Simulation summary

[r2SCAN] rhodium orthovanadate in Cmmm, #65: interband ε2 (3 eV) = 6.1, interband ε2 (5 eV) = 5.9
[r2SCAN] La3GeC in Pmc21: interband ε2 (0.5 eV) = 12, interband ε2 (0.75 eV) = 12, interband ε2 (1 eV) = 12, interband ε2 (1.25 eV) = 18, interband ε2 (1.5 eV) = 17, interband ε2 (2 eV) = 15
[r2SCAN] La2YCu6 in P6/mmm: interband ε2 (3 eV) = 9.9, interband ε2 (5 eV) = 4.7
[r2SCAN] ScMg2Rh3 in P-3m1, #164: interband ε2 (3 eV) = 8.3, interband ε2 (5 eV) = 8.5
[r2SCAN] MgZr3Tc2 in P4/mmm, #123: interband ε2 (0.5 eV) = 52, interband ε2 (0.75 eV) = 25, interband ε2 (1 eV) = 20, interband ε2 (1.25 eV) = 20, interband ε2 (1.5 eV) = 23, interband ε2 (2 eV) = 26
[r2SCAN+rVV10] Ta2S8At in I422, #97: interband ε2 (0.5 eV) = 5.2, interband ε2 (0.75 eV) = 3.3, interband ε2 (1 eV) = 2.7, interband ε2 (1.25 eV) = 1.8, interband ε2 (1.5 eV) = 1.7, interband ε2 (2 eV) = 3.4
[r2SCAN] TiFe2Pt in P4/mmm: interband ε2 (0.5 eV) = 31, interband ε2 (0.75 eV) = 28, interband ε2 (1 eV) = 26, interband ε2 (1.25 eV) = 25, interband ε2 (1.5 eV) = 31, interband ε2 (2 eV) = 38
[r2SCAN] Ca2Cu6As5 in I4/mmm, #139: interband ε2 (0.5 eV) = 22, interband ε2 (0.75 eV) = 15, interband ε2 (1 eV) = 17, interband ε2 (1.25 eV) = 17, interband ε2 (1.5 eV) = 17, interband ε2 (2 eV) = 16
[r2SCAN] anticotunnite dimagnesium germanide: interband ε2 (3 eV) = 31, interband ε2 (5 eV) = 5.6
[r2SCAN] Ag3Zn12Ga in P4/mmm, #123: interband ε2 (3 eV) = 6.8, interband ε2 (5 eV) = 2.0
[r2SCAN] Ca3Au2Si4 in C2/m, #12: interband ε2 (3 eV) = 11, interband ε2 (5 eV) = 6.9
[r2SCAN] BaAl2Si2 in I4/mmm, #139: interband ε2 (3 eV) = 19, interband ε2 (5 eV) = 5.9
[r2SCAN+rVV10] Ba2AuAt in R-3m: interband ε2 (0.5 eV) = 45, interband ε2 (0.75 eV) = 18, interband ε2 (1 eV) = 15, interband ε2 (1.25 eV) = 5.9, interband ε2 (1.5 eV) = 4.7, interband ε2 (2 eV) = 4.8
[r2SCAN+rVV10] BaSrRhCu in R3m, #160: interband ε2 (3 eV) = 7.3, interband ε2 (5 eV) = 2.6
[r2SCAN] SrLaMg6 in Amm2: interband ε2 (3 eV) = 7.6, interband ε2 (5 eV) = 3.3
[r2SCAN] RuIn4 in Im-3m, #229: interband ε2 (0.5 eV) = 43, interband ε2 (0.75 eV) = 11, interband ε2 (1 eV) = 3.5, interband ε2 (1.25 eV) = 2.0, interband ε2 (1.5 eV) = 2.2, interband ε2 (2 eV) = 21
[r2SCAN] La3Ni2In3 in C2/m, #12: interband ε2 (0.5 eV) = 86, interband ε2 (0.75 eV) = 41, interband ε2 (1 eV) = 28, interband ε2 (1.25 eV) = 26, interband ε2 (1.5 eV) = 25, interband ε2 (2 eV) = 20
[r2SCAN] Sc3Pd2Al7 in R-3m, #166: interband ε2 (3 eV) = 15, interband ε2 (5 eV) = 8.4
[r2SCAN] BaIn6Sn in P4/mmm: interband ε2 (3 eV) = 14, interband ε2 (5 eV) = 2.7
[r2SCAN] HfVCo4 in F-43m, #216: interband ε2 (3 eV) = 15, interband ε2 (5 eV) = 8.4
[r2SCAN] Ti4WRh3 in P4/mmm, #123: interband ε2 (0.5 eV) = 53, interband ε2 (0.75 eV) = 50, interband ε2 (1 eV) = 39, interband ε2 (1.25 eV) = 39, interband ε2 (1.5 eV) = 32, interband ε2 (2 eV) = 22
[r2SCAN] TaAuAl in P4/nmm, #129: interband ε2 (0.5 eV) = 32, interband ε2 (0.75 eV) = 22, interband ε2 (1 eV) = 26, interband ε2 (1.25 eV) = 25, interband ε2 (1.5 eV) = 29, interband ε2 (2 eV) = 24
[r2SCAN] CuNbSe2 in P21/m, #11: interband ε2 (3 eV) = 11, interband ε2 (5 eV) = 8.5
[r2SCAN] Ca3LaS4 in Cmmm, #65: interband ε2 (3 eV) = 0.26, interband ε2 (5 eV) = 4.2
[r2SCAN] TbPtAl in Pnma: interband ε2 (3 eV) = 11, interband ε2 (5 eV) = 7.2
[r2SCAN] Tm2Ni12P7 in P-6, #174: interband ε2 (3 eV) = 11, interband ε2 (5 eV) = 7.1
[r2SCAN+rVV10] Bi3Se4 in Cmmm, #65: interband ε2 (3 eV) = 18, interband ε2 (5 eV) = 3.7
[r2SCAN] Ag6SnBi in P-6m2, #187: interband ε2 (0.5 eV) = 74, interband ε2 (0.75 eV) = 60, interband ε2 (1 eV) = 57, interband ε2 (1.25 eV) = 50, interband ε2 (1.5 eV) = 28, interband ε2 (2 eV) = 16
[r2SCAN] Sc2Pt4GaSn in Amm2, #38: interband ε2 (3 eV) = 12, interband ε2 (5 eV) = 11
[r2SCAN] BaGaSi in P-6m2, #187: interband ε2 (3 eV) = 11, interband ε2 (5 eV) = 7.4
[r2SCAN] ordered Ta0.75Nb0.25Zn2 in P3m1, #156: interband ε2 (3 eV) = 12, interband ε2 (5 eV) = 8.4
[r2SCAN] HfNbCu2Sn4 in P4mm, #99: interband ε2 (0.5 eV) = 41, interband ε2 (0.75 eV) = 37, interband ε2 (1 eV) = 31, interband ε2 (1.25 eV) = 31, interband ε2 (1.5 eV) = 35, interband ε2 (2 eV) = 28